Calculated properties

When Sc₄RuIr₃ (space group I4/mmm) is calculated with LDA (remark: doubtful: it includes the strain energy of another functional's geometry), the formation energy is -0.94 eV atom⁻¹.
When SrGeNb₂O₈ (space group C2/m) is calculated with SevenNet-0 (machine-learned potential), the formation energy is -2.43 eV atom⁻¹.
We ran mBEEF on Ca3Cu2Zn2P4 (space group P-3m1) (remark: doubtful: it includes the strain energy of another functional's geometry) and found that its formation energy is -0.85 eV atom⁻¹.
We ran PET-OMat-S (machine-learned potential) on K₂RbPS₄ (space group I4̄2m) and found that its formation energy is -0.96 eV atom⁻¹.
We ran r²SCAN on GaAlB₂As₃P (space group Pm) and found that its formation energy is -0.16 eV atom⁻¹.
When Co₂AlGe₂ (space group P3̄m1) is calculated with HSE06, the formation energy is -0.10 eV atom⁻¹.
When TiVAl6 (space group P4/mmm) is calculated with HSE06, the formation energy is -0.39 eV atom⁻¹.
We ran r²SCAN on LiZn₂GaSe₄ (space group I4̄2m) and found that its formation energy is -0.95 eV atom⁻¹.
When Rb₂AuF (space group Cmcm) is calculated with PBEsol, the formation energy is -1.35 eV atom⁻¹.
When ZrAuCl₆ (space group P1̄) is calculated with r²SCAN+D3(BJ), the formation energy is -1.41 eV atom⁻¹.
When NbWMo3 (space group Cmcm) is calculated with GAM, the formation energy is -0.08 eV atom⁻¹.
When SrGa₂O₄ (space group P2₁) is calculated with r²SCAN, the formation energy is -2.45 eV atom⁻¹.
We ran vdW-DF3-opt2 on Pb4Se2STe (space group Cm) and found that its formation energy is -0.55 eV atom⁻¹.
We ran HSE06 on NiPdAg₂O₄ (space group P2/m) and found that its formation energy is -0.45 eV atom⁻¹.
We ran HSE06 on Cs₄TeSeS₄ (space group Cm) and found that its formation energy is -0.90 eV atom⁻¹.
We ran PBEsol on LaCuAs (space group P6₃/mmc) and found that its formation energy is -0.95 eV atom⁻¹.